{"compound": "La3Cu3As4", "space_group": "I-43d", "method": "a learned potential, on slabs that it relaxed and DFT didn't", "mean surface energy of the equilibrium shape, from slabs that a learned potential relaxed and DFT didn't [J/m²]": 1.20, "share of the equilibrium shape on its main form of face, from slabs that a learned potential relaxed and DFT didn't [%]": 36, "flatness of the equilibrium shape, from slabs that a learned potential relaxed and DFT didn't": 1, "elongation of the equilibrium shape, from slabs that a learned potential relaxed and DFT didn't": 1, "sphericity of the equilibrium shape, from slabs that a learned potential relaxed and DFT didn't": 0.99}
{"compound": "TiVGe", "space_group": "P4/nmm", "method": "r2SCAN", "volume [Å³ per atom]": 15.0}
{"compound": "La5Sb2Te2", "space_group": "I4/mmm", "method": "r²SCAN+rVV10", "volume [Å³ per atom]": 33.7}
{"compound": "perovskite SrIrO3 (110)", "space_group": "Pnma", "method": "r2SCAN", "surface energy [J/m²]": 1.22}
{"compound": "ordered Ta0.25Nb0.75N (10-10)", "space_group": "P-6m2", "method": "r2SCAN", "surface energy [J/m²]": 2.83}
{"compound": "ScAlP2", "space_group": "P3m1", "method": "HSE06", "calculated band gap [eV]": 1.21}
{"compound": "Sc3Cu5", "space_group": "P4/mmm", "system": "(110) surface", "method": "PBEsol", "surface energy [J/m²]": 1.45}
{"compound": "Sn2Mo3O8", "space_group": "R3m", "method": "the study of doping limits (r²SCAN+rVV10, against HSE06's band edges)", "p-type doping limit above the valence-band top [eV]": 0.39, "n-type doping limit below the conduction-band bottom [eV]": -0.24}
{"compound": "MnGa4 (211)", "space_group": "Im-3m", "method": "r2SCAN", "surface energy [J/m²]": 1.15}
{"compound": "indium monosulfide (InS)", "space_group": "P6_3/mmc", "method": "the study of doping limits (r²SCAN+rVV10, against HSE06's band edges)", "p-type doping limit above the valence-band top [eV]": 0.11, "n-type doping limit below the conduction-band bottom [eV]": -0.85}
{"compound": "Ni4Cu4Bi3Sb", "space_group": "Fm-3m", "method": "r2SCAN", "shear modulus [GPa]": 38, "Young's modulus [GPa]": 101}
{"compound": "ZnIn2GeN4", "space_group": "Pmn2_1", "method": "r2SCAN", "formation energy [eV per atom]": -0.19}
{"compound": "Li2MgO2", "space_group": "Ibca", "method": "r2SCAN", "volume [Å³ per atom]": 10.0}
{"compound": "Ag15AuHg3In5", "space_group": "C2/m", "method": "r2SCAN", "density [g/cm³]": 10.94, "cohesive energy [eV/atom]": 2.52, "states at Fermi level [per eV per atom]": 0.293}
{"compound": "NaTi9Ta3C8O6", "space_group": "P31m", "method": "r2SCAN", "calculated band gap [eV]": 0.00}
{"compound": "Hf3GeO8", "space_group": "P-43m", "system": "carriers: electrons", "method": "HSE06", "least vertical distance from the electrons' band to the next, near its edge, in HSE06, up to 5 eV [eV]": 0.00}